Computed values

Compound, Symmetry, Case, expt., Theory, Remark, Workfunction [eV]
Sc2PdGa3, P63/mmc, "(10-10) surface, 13.7 Å film", -, r2SCAN, -, 3.52
Ir-Pt-Sn compound IrPt₂Sn₄, R-3m, "(10-11) face, 10.9 Å film", -, PBEsol, -, 4.34
Sr-Cu compound SrCu, -, "slab cut parallel to the (11-20) plane, about 8 Å thick, with Au for the outermost Cu", -, LDA, -, 3.26
TaW₂S₄Se₂, Cm, "freestanding sheet, 2 layers", -, rVV10, doubtful, 5.45
Mg-Sc-Ag compound Mg₂Sc₂Ag₃, R-3m, "(10-11) face, 8.1 Å film", -, rMS-RPBEl, -, 3.34
Ru-Rh-Ni-Al compound Ru₂RhNi₂Al₅, P4mm, "(110) face, 6.3 Å film", -, vdW-DF-C09, -, 4.75
Ir-Rh compound Ir₅Rh, Amm2, "(110) face, 5.8 Å film", -, r2SCAN, -, 5.05
Pt-Cu compound PtCu₂, P-3m1, "(11-20) face, 8.0 Å film", -, r2SCAN+SOC, -, 4.70
LaFeGe₃ (lanthanum iron germanide), I4mm, "(100) face, 6.5 Å film", -, PBEsol, -, 4.01
Sr-Y-Zn compound Sr₃YZn₄, P4/mmm, "(110) face, 13.2 Å film", -, vdW-DF-C09, -, 1.68
Ti-Ni-Bi compound Ti₄NiBi₂, I4/mcm, "(101) face, 10.8 Å film", -, r2SCAN, -, 3.79
Zr₆CuAs₂ (zirconium copper arsenide), P-62m, "(10-10) face, 19.2 Å film", -, LDA, -, 3.91
Ru-Rh-Pt compound Ru₃RhPt₂, P3m1, "(11-20) face, 5.4 Å film", -, HSE03, -, 4.86
Sc2AlN3, P21/m, "(100) surface, 5.3 Å film", -, PBEsol, -, 3.35
Sr-Pd-Al compound SrPd₂Al, Pmmn, "(100) face, 8.6 Å film", -, HSE03, -, 3.41
NaRuBi2O6, P21/c, "(001) surface, 8.0 Å film", -, PBEsol, not the ground state, 4.11
Ag3GaAl2, Pmmn, "(010) surface, 8.7 Å film", -, PBEsol, -, 4.29
Ba-Pt-In compound BaPt₄In₆, I-42m, "(001) face, 5.0 Å film", -, PBEsol, -, 4.12
MnAl₂Ge (manganese aluminum germanide), Cmcm, "(001) face, 11.8 Å film", -, HSE12, doubtful, 4.02
V2In, I4/mmm, "(110) surface, 6.7 Å film", -, r2SCAN, -, 4.47
Pt-Ni compound PtNi₂, C2/m, "(100) face, 3.9 Å film", -, N12, -, 4.48
Pd-Au compound Pd₃Au, I4/mmm, "(100) face, 5.9 Å film", -, LDA, -, 5.65
NiAs-type CoS (10-10) surface, P6₃/mmc, 5.7 Å film, "CoS (P63/mmc): work function = 4.21 eV (powder, UPS)", PBEsol, -, 5.31
La₂CoSi (lanthanum cobalt silicide), R3m, "(11-20) face, 8.1 Å film", -, HISS, -, 2.90
IrPtGe₂ (iridium platinum germanide), P2₁/m, "(001) face, 12.4 Å film", -, BEEF-vdW, -, 4.67
WAl, P4/nmm, "(110) surface, 11.5 Å film", -, HSE06, -, 4.77
TaMoN (tantalum molybdenum nitride), P4/nmm, "(110) face, 6.5 Å film", -, r2SCAN, -, 3.78
Mn-Au-Sn compound MnAu₂Sn₆, Immm, "(001) face, 21.4 Å film", -, PBEsol, -, 4.49
GaAl5, P-6m2, "(11-20) surface, 7.1 Å film", -, optB88-vdW, -, 4.04
Ca-Ni-Ga compound Ca₃Ni₂Ga₃, C2/m, "(010) face, 8.2 Å film", -, r2SCAN, -, 2.61
Ti-Pd-Zn compound TiPd₂Zn₃, P4mm, "(110) face, 4.5 Å film", -, r2SCAN, -, 4.50
CaCu₂GaGe (calcium copper gallium germanide), Imm2, "(010) face, 12.2 Å film", -, r2SCAN+SOC, -, 3.70